DFT results

PBE run on trigonal ordered Cd₀.₂₅Zn₀.₇₅O (P3m1, No. 156), (0001)-plane biaxial strain: -1.5% finished: energy relative to the unstrained cell = 3.267 meV/atom, mean in-plane stress, positive in tension = -2.630 GPa
LDA run on hexagonal TaPbSe₂ (P6̄m2, No. 187), uniaxial strain ∥ [112̄0]: -2% (remark: doubtful) finished: energy relative to the unstrained cell = 3.598 meV/atom
LDA run on wurtzite Si₀.₅Ge₀.₅, uniaxial strain ∥ [11̄00]: +1% finished: energy relative to the unstrained cell = 1.048 meV/atom, uniaxial stress, positive in tension = 1.629 GPa
PET-OMAD-S+D3(BJ) (machine-learned potential) run on monoclinic TaNbO₅ (P2/m, No. 10), -1.5% (010) biaxial strain, out-of-plane dimension fixed finished: energy relative to the unstrained cell = 9.417 meV/atom, mean in-plane stress, positive in tension = -8.758 GPa
PBEsol run on orthorhombic ordered CuIn₀.₅Al₀.₅O₂ (Imm2, No. 44), (100)-plane biaxial strain: -3% finished: energy relative to the unstrained cell = 25.90 meV/atom, mean in-plane stress, positive in tension = -11.78 GPa
SCAN run on rhombohedral Pb₂CGe (R3m, No. 160), +3.6% [0001]/[11̄00] shear strain (remark: doubtful: it includes the strain energy of another functional's geometry) finished: energy relative to the unstrained cell = 2.355 meV/atom
PBE run on Al4AsSb3 (R3m), +2% biaxial strain in the (0001) plane finished: energy relative to the unstrained cell = 7.923 meV/atom, mean in-plane stress, positive in tension = 2.148 GPa
rigid-ion Morse (force field) run on rhombohedral ordered Mg₀.₂Zn₀.₈O (R3̄m, No. 166), (0001)-plane biaxial strain: -1.5% finished: energy relative to the unstrained cell = 5.111 meV/atom, mean in-plane stress, positive in tension = -6.155 GPa